Calculated properties

We ran HSE06 on r2SCAN geometries on an O atom (neighbours Ga at 1.84 Å (which has 4 O), Ga at 1.89 Å (3 O), Zn at 1.92 Å (5 O); 2.82 Å from the defect) at an O vacancy (charge +1; the missing O was bonded to 1 In and 3 Ga; nearest metals Ga at 2.0 Å, Ga at 2.3 Å, Ga at 2.4 Å, In at 2.5 Å and Ga at 3.7 Å) in InGaZnO4 in the amorphous state (remark: not checked against measurements; a learned potential made the glass; it may ionize in a larger cell; this form is never the stable one in HSE06) and found that its A_iso(¹⁷O) is -65.7 MHz, its ¹⁷O hyperfine tensor eigenvalue closest to zero is -57.7 MHz, its principal ¹⁷O hyperfine coupling constant of intermediate magnitude is -58.2 MHz and its principal ¹⁷O HFCC (largest in magnitude) is -81.1 MHz.